First-principles data

compound, case, theory, remark, thermodynamically stable charge state for EF at the Al0.25Ga0.75N valence band maximum [e], stable charge state for the Fermi level at the Al0.25Ga0.75N conduction band minimum [e]
aluminum vacancy near the Al2O3/Al0.25Ga0.75N(0001) interface, "6.0 Å into the Al0.25Ga0.75N from interface 1, the Ga face, (0001), of Al0.25Ga0.75N against Al2O3, at a site bonded to 4 N", hybrid DFT (HSE06), one site in one model; shallow levels aren't counted; the defect moves or rebonds away from this site, 4, -3
interstitial H near the SiO2/Al0.25Ga0.75N interfaces on both polar faces, "3.6 Å into the amorphous SiO2 from interface 1, the metal face, (0001), of Al0.25Ga0.75N against SiO2, bonded to 1 O at charge +1, bonded to 1 Si at charge -1", DFT (r2SCAN), one site in one model; shallow levels aren't counted; the defect moves or rebonds away from this site; its depth differs with its charge, 1, -1
near-interface N dangling bond back-bonded to two Si for Si3N4 on polar Al0.25Ga0.75N faces, "5.3 Å into the amorphous Si3N4 from interface 1, the metal face, (0001), of Al0.25Ga0.75N against Si3N4", TASK, one site in one model; shallow levels aren't counted, 1, -1